{"formula": "surface step HCOOH* → HCO* + OH* on Ir (111) precovered by 1.2 (EtCp) per nm²", "case": "A = 1.61 nm²", "xc": "harmonic transition-state theory on RPBE//rev-vdW-DF2", "log10 of the reverse rate constant in s⁻¹ at 300 °C, per site at unit coverages": 9.4}
{"formula": "gas-phase ligand exchange WH2Cp2 + SiH3N(CH3)2 → WH(N(CH3)2)Cp2 + SiH4", "xc": "transition-state theory with Eckart tunneling on PBE0-D3(BJ)//ωB97X-D3(BJ)", "remark": "not checked against measurements; part of the path wasn't followed, so the barrier may be higher", "log₁₀ of the rate coefficient in cm³ molecule⁻¹ s⁻¹ at 100 °C in the high-pressure limit": -48.4, "log₁₀ of the rate coefficient in cm³ molecule⁻¹ s⁻¹ at 200 °C in the high-pressure limit": -41.7, "log₁₀ of the rate coefficient in cm³ molecule⁻¹ s⁻¹ at 300 °C in the high-pressure limit": -37.2, "log₁₀ of the rate coefficient in cm³ molecule⁻¹ s⁻¹ at 400 °C in the high-pressure limit": -34.0}
{"formula": "AlGaSb2", "sg": "P-4m2", "case": "point defect Sc_Ga, ordered phase of the alloy", "xc": "HSE06", "nearest-neighbor Sc-Sb distance (charge state 0) [angstrom]": 2.80, "off-center displacement of Sc (charge state 0) [angstrom]": 0.04}
{"formula": "α-cristobalite SiO2(101) with a single-silanol surface concentration of 4.9 × 10¹⁴ cm⁻²", "case": "reaction La-O-H* + Sn(NMe2)4 → La-O-Sn(NMe2)3* + HNMe2 (next cycle's ligand exchange; following O-H* + LaCp3 → O-La(C5H5)2* + CpH and then O-La(C5H5)2* + H2O → O-La(C5H5)(OH)* + CpH and then O-La(C5H5)(OH)* + H2O → O-La(OH)2* + CpH; the grafted La is bonded to two O and two OH of the surface), simulation cell of area 1.63 nm²", "xc": "transition-state theory on HSE06-D3(BJ)//r2SCAN+rVV10", "remark": "r2SCAN+rVV10 missed its lab check on barriers; the products lie above the transition state; the reference surface relaxed to a lower form; the starting fragment isn't quite the equation's", "log10 k for the surface reaction of the adsorbed reactant (k in s⁻¹, 100 °C)": 11.5, "log10 k for the surface reaction of the adsorbed reactant (k in s⁻¹, 200 °C)": 11.6, "log10 k for the surface reaction of the adsorbed reactant (k in s⁻¹, 300 °C)": 11.6, "log10 k for the surface reaction of the adsorbed reactant (k in s⁻¹, 400 °C)": 11.6}